compound & space group & system & method & remark & result \\
\hline
gas-phase dissociative ionization e⁻ + ZnEt2(PMe3) → ZnEt(PMe3) + C2H5⁺ + 2 e⁻ & - & - & PBE0-D3(BJ)//ωB97X-D3(BJ) & not checked against measurements & minimum energy thermochemically required for the reaction at 0 K 10.86 eV \\
beta-Si3N4 & P63/m & interstitial Fe, charge -2, spin 1, about Cs symmetry, nucleus: N with 3 Si at 1.75 to 1.79 Å, 2.45 Å from the atom with the most spin & r2SCAN on HSE06 geometries & - & CQ(¹⁴N) -1.62 MHz; atomic spin population (Voronoi partitioning) 0.007 electrons \\
B33 HfPt & Cmcm & r²SCAN geometry, a < c < b setting & PBEsol + Boltzmann transport with a constant relaxation time & the same calculation in r2SCAN missed its lab check on Hall coefficients for a constant mean free path; the lattice has imaginary phonons at 295 K in one or more functionals & ordinary low-field Hall coefficient RH for B ∥ a at 295 K (negative for electrons) -6.41 ×10⁻¹⁰ m³/C; ordinary RH (B ∥ b, B → 0, 295 K) -2.15 ×10⁻¹⁰ m³/C; ordinary part of the weak-field Hall coefficient at 295 K for H//c (RH < 0 if electron-like) -2.44 ×10⁻¹⁰ m³/C; direction-averaged ordinary low-field Hall coefficient RH at 295 K (negative for electrons) -3.67 ×10⁻¹⁰ m³/C \\
amorphous In-Ga-Zn oxide (In:Ga:Zn = 3:1:1) & - & O atom (bonded to 2 In and 2 Ga; to 1 In and 2 Ga without the defect; 3.44 Å from the defect) at an O vacancy (charge +2; the missing O was bonded to 2 In and 2 Zn; nearest metals Zn at 2.2 Å, In at 2.4 Å, In at 2.5 Å, Zn at 2.7 Å and Ga at 3.4 Å) & r2SCAN & not checked against measurements; a learned potential made the glass; without the cell's charged background, about 0.2 eV higher per unit of positive charge; with the core hole its sign may differ & O 1s BE shift (initial state only) vs. mean O BE of the defect-free film 0.03 eV; initial-state ΔBE(O 1s) vs. the same atom without the defect 0.21 eV \\
pair of neutral P and Ag atoms in vacuum & - & putative electronic ground state & scalar-relativistic r2SCAN & - & ΔE from the lowest to the next-lowest electronic configuration found at R = 1.3 Å 0.89 eV \\
a-InGaZnO (In:Ga:Zn = 1:3:2) & - & O atom (of those within 4 Å) whose 1s level changes most at an O vacancy (charge +2) & LAK on r2SCAN geometries & such values missed their lab check; a learned potential made the glass; some sites include a lasting rearrangement of the glass & mean abs(C_Q) of ¹⁷O over 19 sites 4.06 MHz; minimum magnitude of the ¹⁷O quadrupolar coupling constant C_Q over 19 sites 1.88 MHz; ¹⁷O C_Q magnitude (max of 19 sites) 5.93 MHz; 1σ scatter of absolute ¹⁷O C_Q values over 19 sites 1.18 MHz; unsigned ¹⁷O QCC (C_Q), avg. of the 5 O(2 Ga, 1 Zn) sites 4.33 MHz; size of the quadrupole coupling C_Q of ¹⁷O (mean over the 3 sites where it's bonded to 3 Ga) 4.69 MHz \\
the reaction Ti(N(CH3)2)2Cl2(g) + 3 SiH4(g) → TiSi2(s) + 2 CH3NCH2(g) + SiCl2(g) + 7 H2(g) & - & - & ωB97M(2) with measured sublimation enthalpies and rev-vdW-DF2's formation energy of the solid & the same calculation in ωB97M-V missed its lab check & ΔH_rxn(298 K) 3.40 eV \\
pair of neutral Ga and Kr atoms in vacuum & - & lowest-energy state found, with respect to the isolated atoms & scalar-relativistic LDA & not checked against measurements & pair potential V(r) at r = 0.6 Å 1009.7 eV; pair potential V(r) at r = 0.7 Å 566.1 eV; pair potential V(r) at r = 0.8 Å 326.0 eV; pair potential V(r) at r = 0.9 Å 198.7 eV; pair potential V(r) at r = 1 Å 127.0 eV; pair potential V(r) at r = 1.1 Å 83.69 eV \\
methylated amorphous SiO2 with 2.8 Si-CH3/nm² and 1.4 OH/nm² (model of SiOCH) & - & reaction O-H* + Ru(EtCp)(dmpd) → O-Ru(EtCp)* + Hdmpd (Ru(EtCp)(dmpd) = (2,4-dimethylpentadienyl)(ethylcyclopentadienyl)ruthenium), 1.45 nm² surface unit cell, gas-phase pressure of 10 Pa & transition-state theory on rev-vdW-DF2//r2SCAN+rVV10 & not checked against measurements; one patch of a glass that a learned potential made; the slab may have a lower form & Arrhenius activation energy for desorption of the gaseous product at 250 °C 1.60 eV; decadic logarithm of the rate constant for release of the gaseous product from the surface in s⁻¹ at 250 °C 4.3 \\
polar orthorhombic Hf0.5Zr0.5O2 (space group 29) with cation-site Mg at 3.12% and compensating O vacancies on 1.56% of the O sublattice & - & (001) film, -3% biaxial strain, Zr16Hf15MgO63 SQS cell, homogeneous polarization switching with polar and spacer layers interchanged & LDA & not checked against measurements & polarization switching barrier 58.6 meV per formula unit; ΔE(reversed − initial), same dopant site occupancy 30.1 meV per formula unit; half of the polarisation reversal 2P_s along the c-axis 59.9 μC/cm² \\
pair of neutral Ge and Cd atoms in vacuum & - & lowest-energy state found, with respect to the isolated atoms & scalar-relativistic CCSD(T) & not checked against measurements & pair potential V(r) at r = 1.3 Å 43.85 eV; pair potential V(r) at r = 1.4 Å 28.25 eV; pair potential V(r) at r = 1.5 Å 18.26 eV; pair potential V(r) at r = 1.6 Å 11.77 eV; pair potential V(r) at r = 1.8 Å 4.424 eV; pair potential V(r) at r = 2 Å 1.430 eV \\
reaction Ru(Me-amd)(CO)* → Ru(Me-amd)* + CO* on Ru(10-11) & - & Me-amd: N,N'-dimethylacetamidinate & rev-vdW-DF2 & - & d(Ru–C) at the transition state for the bond being cleaved 2.92 Å; magnitude of the imaginary vibrational wavenumber at the saddle point, slab kept rigid 50 cm-1; net Bader charge of the adsorbate at the transition state -0.89 e; ZPE difference between transition state and initial state -0.03 eV \\
N2_i molecule in a-In-Ga-Zn-O at an In:Ga:Zn atomic ratio of 1:4:1 & - & vs. gas-phase N2, Fermi level set to the CB edge, site by a void, relaxed structure for q = 0: N2 molecule, zero metal coordination on each N & HISS & a learned potential made the glass; not checked against measurements; without dispersion; one site in one model & defect formation energy, q = 0 0.58 eV \\
single Sb atom on free-standing monolayer 1H-TaS2 with a single Ta vacancy & - & - & r2SCAN+rVV10 on rev-vdW-DF2 geometries & not checked against measurements; a trap on the path costs more to leave; leaving the opening costs more; noisy, as this method makes the sheet falsely magnetic & barrier to cross the sheet from its landing position 1.13 eV \\
an extra Ru atom in amorphous TaC & - & relaxed from the largest voids, mean over sites & RPBE on r2SCAN geometries & not checked against measurements; a learned potential made the glass; the glass settled further at some sites & formation energy with μ_Ru = E(bulk Ru) -0.18 eV \\
antipolar o-ZrO2 (Pbca) with 6.25% In cation substitution compensated by 1.56% vacancies on the O sublattice & - & no applied stress, one SQS realization with cell contents Zr30In2O63 & LDA & not checked against measurements & total energy relative to the ferroelectric orthorhombic phase (Pca21) -10.4 meV per formula unit \\